formula & space group & theory & energy above the convex hull [meV/atom] & crystal binding energy relative to isolated atoms [eV per atom] & ρ$_{calc}$ [g cm⁻³] & formation enthalpy with spin-orbit coupling [eV per atom] \\
\hline
MgAu(SeO$_3$)$_2$ & C2/m & r2SCAN & 103 & 3.78 & 5.31 & -1.057 \\